DFT results

At the DFT-LDA level, N2O (Pnma) (at 2 GPa) (remark: doubtful) shows an average electron effective mass of 4.63 m0.

According to r²SCAN+D3(BJ)-ATM, Sc4CdCu2Zn (R-3m, No. 166) has a calculated E_gap of 0.00 eV.